r2SCAN+rVV10 gives a surface O atom (bonded to Ga, and to Ti of the adsorbate; 0.3 Å below the adsorbate-free surface's top heavy atom; one of 2 alike) beside the adsorbed product of the step O-H* + O-Ti(OiPr)3* → (O)2Ti(OiPr)2* + iPrOH (earlier: Ti(OiPr)4 binds at O-H and loses OiPr as iPrOH) on amorphous InGaZnO4 with 6.9 OH per nm² (coverage 0.86 per nm²) (remark: one small patch, and a learned potential made the glass; the surface is metastable, as it has a lower form; the product may have lower forms) a bond length O-Ga of 1.81 Å and a bond length O-Ti (to the adsorbate) of 1.79 Å.